First-principles data

[r2SCAN shifted to the HSE06 gap] CsPuO₄ (P2₁/c): refractive index at 589 nm in a direction 28° from the a axis = 2.08, refractive index along the b axis at 589 nm = 2.14, n(589 nm) at 29° from c = 2.18
[r2SCAN+rVV10 shifted to the HSE06 gap] K₃Sc₂UTe₆ (C2/m): RI (λ = 589 nm, ⊥ ab plane) = 2.48, refractive index for 589 nm light polarised at an angle of 19° to the b-axis = 2.64, refractive index at 589 nm in a direction 19° from the a axis = 2.69
[r2SCAN+rVV10 shifted to the HSE06 gap] Li₂PuI₆ (P3̄1m): refractive index at 589 nm (E ⊥ c) = 2.07, refractive index along the c axis at 589 nm = 2.10
[r2SCAN shifted to the HSE06 gap] Sr₂V(PO₄)₃ (C2/c): n(589 nm) nearly ⊥ bc = 2.27, refractive index along the b axis at 589 nm = 2.38, n(589 nm) at 6° from c = 2.48
[r2SCAN+rVV10 shifted to the HSE06 gap] AsS₅Cl (P1): n(589 nm) nearly ⊥ bc = 2.15, refractive index for 589 nm light polarised at an angle of 21° to the b-axis = 2.32, n(589 nm) at 14° from c = 2.53
[r2SCAN shifted to the HSE06 gap] Hg₃(AsO₄)₂ (P2₁/c): refractive index at 589 nm in a direction 21° from the a axis = 2.00, refractive index along the b axis at 589 nm = 2.05, n(589 nm) at 11° from c = 2.07
[r2SCAN shifted to the HSE06 gap] YAlO₂S (P4mm): refractive index at 589 nm (E ⊥ c) = 2.09, refractive index along the c axis at 589 nm = 2.12
[r2SCAN+rVV10 shifted to the HSE06 gap] Cu(C₃H₄O₃N)₂·2H₂O (P1̄): refractive index at 589 nm in a direction 52° from the a axis = 1.45, n(589 nm) at 30° from c = 1.65, refractive index for 589 nm light polarised at an angle of 30° to the b-axis = 1.85
[r2SCAN+rVV10 shifted to the HSE06 gap] C₁₁H₁₀ClNO₃ (P2₁): refractive index along the b axis at 589 nm = 1.61, refractive index at 589 nm in a direction 28° from the a axis = 1.81, n(589 nm) at 15° from c = 2.27
[r2SCAN+rVV10 shifted to the HSE06 gap] ordered LiI₀.₅Br₀.₂₅Cl₀.₂₅ (Pmn2₁): refractive index n along [100] at λ = 589 nm = 1.77, refractive index along the b axis at 589 nm = 1.78, refractive index along the c axis at 589 nm = 1.79
[r2SCAN shifted to the HSE06 gap] CuAu-ordered Ga₀.₅Al₀.₅N (P4̄m2): refractive index at 589 nm (E ⊥ c) = 2.16, refractive index along the c axis at 589 nm = 2.17
[r2SCAN shifted to the HSE06 gap] Cs₂Np₃O₈(SeO₃)₂ (P1̄): n(589 nm) at 13° from c = 1.78, refractive index for 589 nm light polarised at an angle of 53° to the b-axis = 1.84, refractive index at 589 nm in a direction 36° from the a axis = 1.88
[r2SCAN+rVV10 shifted to the HSE06 gap] C₂₃H₄₀N₂O₅ (P1): refractive index for 589 nm light polarised at an angle of 47° to the b-axis = 1.55, n(589 nm) at 40° from c = 1.61, refractive index for 589 nm light polarised at an angle of 43° to the b-axis = 1.65
[r2SCAN+U shifted to the HSE06 gap] AgCrF₄ (Pmna): refractive index n along [100] at λ = 589 nm = 1.63, refractive index along the b axis at 589 nm = 1.71, refractive index along the c axis at 589 nm = 1.67
[r2SCAN shifted to the HSE06 gap] AgW₃O₉F (Cc): n(589 nm) at 42° from c = 2.28, refractive index at 589 nm in a direction 17° from the a axis = 2.48, refractive index along the b axis at 589 nm = 2.49
[r2SCAN shifted to the HSE06 gap] Li₃Mg₂NpS₆ (C2/m): RI (λ = 589 nm, ⊥ ab plane) = 2.55, refractive index along the b axis at 589 nm = 2.70, refractive index n along [100] at λ = 589 nm = 2.71